crystal	system	method	remark	result
O-precovered Ru(0001) (0.25 ML, hcp sites, 2×2)	Cl atom (bonded to Mo, and to Ru of the surface; one of 2 alike) of intact adsorbed MoCl5, coverage = 0.99/nm2	PBEsol ΔSCF on r2SCAN+rVV10 geometries	not checked against measurements; at best metastable, as a reacted form is lower	Cl 2p3/2 binding energy shift relative to Cl bonded to H in gas-phase HCl (work function of the adsorbate-free surface added) -3.78 eV
α-cristobalite SiO2(101) with 4.9 single silanols per nm²	Cl atom (in Cl2HSi; bonded to Si; one of 2 alike) of the adsorbed product of the step O-H* + SiHCl3 → O-SiHCl2* + HCl, coverage 0.61 per nm²	HSE06 ΔSCF on r2SCAN+rVV10 geometries	not checked against measurements; the product may have lower forms	ΔEB(Cl 2p3/2) relative to Si-bonded Cl in SiHCl₃ gas -0.13 eV